First-principles data

ordered Zr3Co2Ge0.5Si2.5 (Cm), Sc substituting for Zr (site 6 of 6), 16.7% Sc substitution / DFT (PBEsol) / lattice constant a: 9.857 Å / lattice constant b: 3.846 Å / lattice constant c: 12.93 Å / mean distance from the doped site to its 15 nearest neighbours: 3.050 Å / change in volume per atom: 0.033 %
Mo8S4AsTe11 (P3m1) / r2SCAN+rVV10 / lattice constant a: 6.874 Å / lattice constant c: 13.57 Å
ScSbSeTe2 (R3m), sheet, 1 layer / r2SCAN+D3(BJ) (remark: doubtful) / electron affinity: 4.03 eV
Co2Cu2Al (Imm2) / PET-OMat-S (machine-learned potential) / volume: 11.8 Å³/atom
3R-WS2 (R3m) / PBE+D3(BJ) / lattice constant a: 3.157 Å / lattice constant c: 18.13 Å [experiment: a = 3.162, c = 18.5 Å (3R)]
B20 nickel monosilicide (P2_13), (0 0 1) facet, 4.5-Å-thick slab / r2SCAN meta-GGA / mean distance to the nearest neighbour: 2.271 Å / distance between the film's outermost nuclei: 2.819 Å / shortest distance between two atoms: 2.253 Å
Fe2BaS4 (I4/m) / DFT-LDA / formation energy: -1.11 eV/atom
ordered W0.5Mo0.5S1.75Se0.25 (P3m1), Sb substituting for S (site 2 of 7), 1 of 28 replaced / PBE+D3(BJ) (remark: doubtful: the moment doesn't fit the electron count, so bands are partly filled on this k-mesh) / computed widest gap near the Fermi level: 0.545 eV / computed gap between filled and empty levels: 0.000 eV
Zn3MgCd2O6 (P1) / mBJ / hole mass (harmonic mean over directions): 1.255 m_e
Si2GeP3, 2D sheet / HSE06@PBE (remark: doubtful: the result may have an error that comes from the set-up or the analysis) / electron affinity: 3.69 eV
RuIr3O8 (Cmmm), F substituting for O (site 1 of 3), 6.25% F / DFT (PBEsol) / lattice constant a: 6.392 Å / lattice constant b: 6.330 Å / lattice constant c: 6.311 Å / mean distance from the doped site to its 3 nearest neighbours: 2.079 Å / change in volume per atom: 1.072 %
ZnMg2Cl6, Se substituting for Cl (next to 1 Mg and 2 Zn) in a sheet, 1 of 18 replaced / DFT (PBE) (remark: doubtful) / electron affinity: 6.62 eV
ordered W0.5Mo0.5Te2 (C2/m) / rev-vdW-DF2 / volume: 25.4 Å³/atom
In2NAs (R3m), Sn substituting for In (3-fold site), 1 of 14 replaced / DFT (PBEsol) / substitution energy: 0.49 eV
InAl2As2Sb (I-4m2) / DFT (PBE) (remark: doubtful: it includes the strain energy of another functional's geometry) / energy of mixing from In3As2Sb and Al3As2Sb in the I-4m2 structure: 18.10 meV/atom
defect chalcopyrite CdGa2S4 (I-4), Sb substituting for Cd, 1 in 5 / DFT (PBEsol) / lattice constant a: 5.692 Å / lattice constant c: 9.909 Å / mean distance from the doped site to its 4 nearest neighbours: 2.682 Å / change in volume per atom: 2.565 %
ordered Ge0.25Si0.75O2 (C2/m), B substituting for Si (site 2 of 2), 1 of 9 replaced / DFT (PBEsol) / computed widest gap near the Fermi level: 3.255 eV / computed gap between filled and empty levels: 0.000 eV
Pd (Fm-3m), (111) surface, 20.1 Å film / DFT (PBEsol) / surface energy: 1.69 J/m2 [experiment: Pd (fcc, Fm-3m): mean surface energy 2.1 J/m²]
ordered Hf1.5Zr1.5O (P321) / DFT (PBEsol) / density of states within about 0.4 eV of the Fermi level: 0.613 states/eV per atom
HfSSe (P-6m2), Cl substituting for Se, 1 of 8 replaced / r2SCAN+rVV10 (remark: doubtful: it includes the strain energy of another functional's geometry) / substitution energy: -0.96 eV
HfTiN2Cl2 (Pmm2), sheet, 1 layer / DFT-LDA (remark: doubtful) / electron affinity: 5.31 eV
FeZr2 (I4/mcm), neutral Fe self-interstitial, supercell size: 24 atoms, chemical potential limit: Fe-rich / r2SCAN+rVV10 (remark: doubtful: it includes the strain energy of another functional's geometry) / formation energy: 1.38 eV
PtGe4 (P4/nbm) / rev-vdW-DF2 / density of states within about 0.2 eV of the Fermi level: 0.410 states/eV per atom
GaAlN2 (P3m1), (11-20) surface, 4.8 Å film / DFT (PBE) / surface energy: 1.98 J/m2